Simulation summary

| crystal | symmetry | system | method | remark | result |
|---|---|---|---|---|---|
| amorphous In-Ga-Zn-O (In:Ga:Zn = 2:1:3) | - | In atom (bonded to 6 O at 2.07 to 2.49 Å), defect-free, quenched sample 6 | r2SCAN with semicore states | such values missed their lab check, which had only other elements; a learned potential made the glass | quadrupole coupling C_Q of ¹¹⁵In -225 MHz |
| adsorbate-free W (110) facet | - | surface W atom (bonded to 10 W, and to C of the adsorbate; level with the adsorbate-free surface's top heavy atom) beside intact adsorbed C2H4, coverage 0.88 per nm² | RPBE ΔSCF on r2SCAN+rVV10 geometries | its lab check passed, but had no case like this | core-level W 4f7/2 binding energy (from the Fermi level, calibrated to one measured line) 31.28 eV; core-level W 4f7/2 binding-energy shift (relative to the substrate's own line) -0.11 eV |
| amorphous InZnO_x (In/Zn = 1/1) | - | Zn atom (bonded to 4 O at 1.89 to 1.98 Å), defect-free, quenched sample 7 | LAK on r2SCAN geometries | such values missed their lab check; a learned potential made the glass; the sign means little, as η is near 1 | quadrupole coupling C_Q of ⁶⁷Zn -13.2 MHz |
| CHC* dissociation to C2* and H* on C54-phase TiSi2(131) with mixed Si/Ti termination (indexed with a < b < c) | - | - | rev-vdW-DF2 | - | C-H distance in the transition state (breaking bond) 1.62 Å; magnitude of the transition state's imaginary frequency (rigid slab) 1042 cm-1; net Bader charge on the adsorbate in the transition state -2.36 e; zero-point correction to the forward barrier -0.13 eV |
| 2H-MoSe2 | P63/mmc | Co on Mo's site | DD-RSH-CAM | this method missed its lab check | highest stable charge 0.00 e; lowest stable charge -2 e |
| ordered Hf0.5Zr0.5O2 | Pc | N interstitial (N_i), net spin 1 μB at charge +2 and 0 μB at charge +1, in a metastable form at charge +1 | DD-r2SCAN | such values missed their lab check | emission width at 0 K (electron capture at charge +2) 0.67 eV |
| hydroxylated α-Al2O3(0001), with 15.3 bridging OH per nm² | - | those unreacted O-H bonds that were held in place (14 per cell) around the step O-SiMe3* + ZnEt2 → O-ZnEt* + SiMe3Et (earlier: SiMe3(NMe2) binds at O-H and loses NMe2 as HNMe2), 1.4 nm² cell | finite-field PBEsol | not checked against measurements; another conformer than in r2SCAN+rVV10; the product may have lower forms; each bond is taken as a local mode | summed infrared intensity of their stretches (after the step, field normal to the surface) 87 km/mol |
| monoclinic hafnia | P21/c | Si–S defect pair (SiHf–SO), charge 0, on the O site with 4 Hf at 2.14 to 2.25 Å, atom: Hf with 6 O at 2.02 to 2.24 Å and 1 S at 2.50 Å, 2.5 Å from the defect | HSE06 ΔSCF on r2SCAN geometries | such values missed their lab check, which had only other elements; the frozen core may make Hf's shifts 10 to 20% too large | core-level Hf 4f binding-energy shift (relative to the perfect crystal) -0.43 eV |
| amorphous In-Ga-Zn oxide (In:Ga:Zn = 4:1:1) | - | In atom (with a share of the trapped electrons; neighbours O at 2.12, 2.20, 2.28 and 2.36 Å; nearest metal In at 3.16 Å; 1.87 Å from the defect) at an O vacancy holding one H (charge -1; as H on metal; the missing O was bonded to 4 In; nearest metals In at 1.9 Å, In at 1.9 Å, In at 2.2 Å, In at 2.7 Å and In at 3.9 Å) | r2SCAN ΔSCF | not checked against measurements; a learned potential made the glass; it may ionize in a larger cell; metals trap two of the electrons, and in HSE06 such forms are almost never as stable as charge +1; without the cell's charged background, about 0.2 eV higher per unit of positive charge | core-level In 3d binding-energy shift (relative to its element's mean in the defect-free film) -0.59 eV |
| (101) surface of α-cristobalite SiO2 with a single-silanol density of 4.9 nm⁻² | - | C atom (in C6H13O3V; bonded to O and 2 C) of the adsorbed product of the step O-VO(OiPr)2* + H → O-VO(OiPr)(OCMe2)* + H2 (earlier: VO(OiPr)3 binds at O-H and loses OiPr as iPrOH), coverage 0.61 per nm² | PBEsol ΔSCF on r2SCAN+rVV10 geometries | its lab check passed, but had no case like this; the product may have lower forms; less sure, as electrons probably drifted into a level that the hole pulls down | core-level C 1s binding energy (from the vacuum level of the adsorbate-free surface, calibrated to one measured line) 292.16 eV |
| otherwise hydrogen-terminated 4H-SiC(11-20) surface | - | reaction CH3* + H* → CH2* + H2(g) (elimination from an adsorbed fragment; the group's H leaves with the other site's H) at two bonded surface atoms (Si-CH3 and C-H), 1.07 nm² cell | r2SCAN+rVV10 | - | H-H distance at the transition state (a bond that the reaction forms) 0.82 Å; C-H distance at the transition state (a bond that the reaction breaks, shorter of two) 1.89 Å; C-H distance at the transition state (a bond that the reaction breaks, longer of two) 1.91 Å; lower bound on the transition state's imaginary frequency 916 cm-1 |
| clean β-Si3N4(0001) surface | - | C atom (bonded to O and 2 Co, and to N of the surface) of intact adsorbed dicobalt hexacarbonyl tert-butylacetylene, coverage 0.67 per nm² | HSE06 ΔSCF on r2SCAN+rVV10 geometries | its lab check passed, but had no case like this; the surface is metastable, as it has a lower form; partly dissociated, with a bond stretched by over 18%; at best metastable, as a reacted form is lower; a bond of the surface opens; less sure, as electrons probably drifted into a level that the hole pulls down | core-level C 1s binding energy (from the vacuum level of the adsorbate-free surface, calibrated to one measured line) 292.20 eV |
| reaction SiCl4* → SiCl3* + Cl* on Si-terminated PtSi(011) (axes b < a < c) precovered with 10.1 Pt per nm² | - | 1.58 nm² cell | r2SCAN+rVV10//rev-vdW-DF2 | the same calculation in rev-vdW-DF2 missed its lab check on clean surfaces' barriers | activation barrier from the adsorbed reactant 0.22 eV; energy of the transition state relative to the gas-phase reactant -0.59 eV |
| N2O(ads) → NO(ads) + N(ads) on Rh(111) at a Cl precoverage of 6.0 nm⁻² | - | 1.01 nm² cell | rev-vdW-DF2 | not checked against measurements | reaction energy (each species adsorbed separately) -0.99 eV |
| aqueous cleavage of the Ge-O bond of GeH(GeH3)2-OH (a cluster model of germanium) by acid hydrolysis with H3O⁺ | - | 3 further explicit waters, etchant at 1 mol/L, associative path | ωB97M-V/SMD//B3LYP-D4 | this method missed its lab check; rough, as its top isn't a saddle | Gibbs energy barrier at 25 °C (largest rise from the reactants or any minimum reached first) 25.2 kJ/mol; log10 of the Eyring rate per bond in s⁻¹ (25 °C, 1 mol/L of etchant) 8.4; log10 of the second-order Eyring rate constant per bond in L mol⁻¹ s⁻¹ (25 °C, dilute limit) 8.4 |
| amorphous In-Ga-Zn-O (In:Ga:Zn = 5:1:6) | - | O atom (bonded to 3 In and 1 Zn at 2.03 to 2.34 Å), defect-free, quenched sample 5 | LAK on r2SCAN geometries | such values missed their lab check; a learned potential made the glass | quadrupole coupling C_Q of ¹⁷O -3.06 MHz |
| near-interfacial oxygen vacancy in the GeO2/Ge(001) system | - | 1.9 Å into the amorphous GeO2 from interface 1, total charge +1, reaction: Ge-H-Ge → Ge-Ge + H on a nearby anion | r2SCAN + harmonic transition-state theory | one path at one site in one model; only H's modes are counted; no tunnelling; not checked against measurements | kinetic isotope effect on the forward rate, hydrogen over deuterium (at 125 °C) 1.9; kinetic isotope effect on the forward rate, hydrogen over deuterium (at 400 °C) 1.6 |
| isolated Ni adatom at the A step of stepped Mg(0001) (square microfacet) | - | - | r2SCAN+rVV10 | the adatom is metastable, as it's lower once it enters or rearranges the surface | energy at the step's foot relative to the terrace -1.016 eV |
| adsorbate-free Pt (111) facet | - | C atom (in C12H9Co2O6; bonded to C and 2 Co, and to Pt of the surface) of reacted dicobalt hexacarbonyl tert-butylacetylene (split into C12H9Co2O6 (on Pt) and H (on Pt)), coverage 0.94 per nm² | PBEsol ΔSCF on r2SCAN+rVV10 geometries | not checked against measurements; other products may be lower | core-level C 1s binding-energy shift (relative to C bonded to H, C and 2 Co in gaseous CCTBA, after adding the adsorbate-free surface's work function) -0.87 eV |
| monoclinic IGZO | P2/m | Zn–Sn defect pair (ZnGa–SnGa), Ga and Zn ordered in rows, charge +1, spin 1/2, about C1 symmetry, nucleus: In with 6 O at 2.15 to 2.23 Å, 4.64 Å from the atom with the most spin | r2SCAN on HSE06 geometries | the isotropic part lacks core polarization | isotropic ¹¹⁵In hyperfine coupling a -32.5 MHz; axial ¹¹⁵In hyperfine coupling b (A∥ = a + 2b) 0.49 MHz |
| amorphous In-Ga-Zn-O (In:Ga:Zn = 1:1:4) | - | O atom (bonded to 1 Ga and 2 Zn at 1.83 to 1.96 Å) (the lower in coupling of 2 such), defect-free, quenched sample 5 | LAK on r2SCAN geometries | such values missed their lab check; a learned potential made the glass | quadrupole coupling C_Q of ¹⁷O 4.50 MHz |
| cubic strontium fluoride | Fm-3m | fluorite-type structure, in tension along [100], other stresses relaxed | DFT-r2SCAN | past the first instability in r2SCAN | transverse strain (along [010], at 32.5% tensile strain) -4.0 %; transverse strain (along [010], at 35% tensile strain) -3.8 %; transverse strain (along [010], at 37.5% tensile strain) -3.4 %; transverse strain (along [010], at 40% tensile strain) -3.0 %; transverse strain (along [010], at 42.5% tensile strain) -2.6 %; transverse strain (along [010], at 45% tensile strain) -2.2 % |
| (2×1)-reconstructed Si(100) surface with each dimer atom capped by a single H | - | band of the rock of CH3 bonded to O (4 modes per cell) at the reacting site after the step Si-H* + SiPh(OMe)3 → Si-SiPh(OMe)2* + MeOH, 1.2 nm² cell | rev-vdW-DF2 | the product may have lower forms | harmonic wavenumber (intensity-weighted mean) 1159 cm-1 |
| amorphous In-Ga-Zn oxide (In:Ga:Zn = 4:2:3) | - | O atom (bonded to 1 In and 2 Ga; 2.60 Å from the defect) at an O vacancy with one H 3.7 Å away (charge -1; as H on metal; the missing O was bonded to 1 In, 1 Ga and 2 Zn; the metals nearest to the vacant site are Zn at 1.6 Å, In at 2.0 Å, In at 2.2 Å, Zn at 2.3 Å and Ga at 3.0 Å) | HSE06 on r2SCAN geometries | such values missed their lab check; a learned potential made the glass; it may ionize in a larger cell; metals trap two of the electrons, and in HSE06 such forms are almost never as stable as charge +1 | quadrupole coupling C_Q of ¹⁷O 5.35 MHz |